DFT results

| crystal | symmetry | case | theory | γ_surf [J/m^2] |
|---|---|---|---|---|
| LaO4Sr(010) surface | Cm | 8.1 Å thin film | GGA-PBEsol | 0.75 |